Calculated properties

Formula; Symmetry; Case; Method; Nearest-neighbor Si-Zn distance (charge state 0) [Å]; Nearest-neighbor Si-Zn distance (charge state -1) [Å]; Nearest-neighbor Si-Zn distance (charge state -2) [Å]
ZnTe; F-43m; interstitial Si; r2SCAN+rVV10; 2.28; 2.28; 2.27